Within rev-vdW-DF2, the reaction CCHCO* → CHC* + CO* on Ir(111) precovered with 4.8 CH3C per nm² (1.03 nm² cell) (remark: this method missed its lab check on clean surfaces' barriers) is found to have an activation barrier from the adsorbed reactant of 0.92 eV, a reverse activation barrier from the separately adsorbed products of 0.93 eV and an energy of the transition state less that on the clean surface, both relative to the gas of 0.47 eV. the dissociation of adsorbed SiCl₂CH₃ into adsorbed CH₃ and SiCl₂ on the Si-terminated NiSi₂(111) surface was studied in RPBE//rev-vdW-DF2, where its activation barrier from the adsorbed reactant equals 1.90 eV. Within RPBE//rev-vdW-DF2, the CFCO* fragmentation step giving CF* + CO* on an Ru(0001) slab is found to have an activation barrier from the adsorbed reactant of 0.18 eV. the reaction SiH4* → SiH3* + H* on Mo(110) precovered with 10.7 F per nm² (1.12 nm² cell) was studied in r²SCAN+rVV10//rev-vdW-DF2 (remark: the same calculation in rev-vdW-DF2 missed its lab check on clean surfaces' barriers; the layer rearranges into a higher form than its reference, and a lower one may exist; an adsorbed state may be short-lived; it may split as it lands; the layer has a lower arrangement that the search missed; the top lies below the separated reactants or products), where its activation barrier from the adsorbed reactant equals -0.06 eV. Within r²SCAN+rVV10//rev-vdW-DF2, the reaction Rh(CH3C(O)CHC(CH2)O)(cod)* → Rh(cod)* + CH3C(O)CHC(CH2)O* on Rh(211) (cod: 1,5-cyclooctadiene) (remark: the same calculation in rev-vdW-DF2 missed its lab check; the slab's lower magnetic state isn't used) is found to have an activation barrier from the adsorbed reactant of 0.83 eV. Within optB88-vdW//rev-vdW-DF2, dissociation of adsorbed SiH₂F into SiHF* and H* on Si-terminated t-MoSi₂(112) (tetragonal) (remark: the same calculation in rev-vdW-DF2 missed its lab check; the path may rise further; only an estimate, as no saddle converged) is found to have an activation barrier from the adsorbed reactant of 0.60 eV. SiH₂I(ads) → SiHI(ads) + H(ads) on C54-TiSi₂(131) (Si/Ti termination, a < b < c) was studied in RPBE//rev-vdW-DF2 (remark: the barrier may be too low, as DFT didn't follow the whole path), where its activation barrier from the adsorbed reactant equals 0.51 eV.